Simulation summary

formula, symmetry, system, method, theoretical band gap E_g [eV]
AlLuO7Si2, C2/c, -, hybrid DFT (HSE06), 6.25
CaGeMg, F-43m, biaxially strained by -2% in the (111) plane, DFT-PBEsol, 0.61
Ba3In2O3Se3, Imm2, at the lattice parameters of Ba3In2O3S3, DFT (r2SCAN), 0.95
DyBi2O4F, P4/mmm, -, DFT-PBEsol, 0.00
HfPtSi2, Pmc21, -, PBE+SOC, 0.00
Ge3SO6, Cmcm, at 2 GPa, PBE0@PBE, 4.66
MoReS4, P-6m2, at a pressure of 3 GPa, r2SCAN+rVV10, 0.00
La2NiO6Zn, R-3, -1.5% strain applied along the [0001] axis, hybrid DFT (HSE06), 2.24